RbFe2P2 in I4/mmm, interstitial K / r2SCAN meta-GGA / volume that one added K atom takes up: 31.7 Å³ / change of the cell's net moment with one K atom added: 0.13 μB
pyrochlore Lu2Ru2O7, point defect K_i / r2SCAN meta-GGA (remark: with one Lu atom pushed out of its site) / volume that one added K atom takes up: 25.5 Å³